DFT results

Calculations on Cr6AlGa2C3 in C2/m with GGA-PBEsol yield a mean distance from Al to its 12 nearest neighbours of 2.750 Å and a mean distance from Ga to its 12 nearest neighbours of 2.748 Å.
Calculations on Mg2Al5In in C222 with r²SCAN yield a mean distance from Al to its 12 nearest neighbours of 2.961 Å.